DFT results

V_O with 2 Y on 2 neighbouring Hf sites near the m-HfO$_{2}$(001)/a-SiO$_{2}$ interface, 0.7 Å into the monoclinic HfO2 from interface 1; r2SCAN (remark: one site in one model; not checked against measurements); passivation reaction energy (negative if exothermic) exchanging atoms with hcp Y and hcp Hf (Fermi level at mid-gap of monoclinic HfO2): -1.26 eV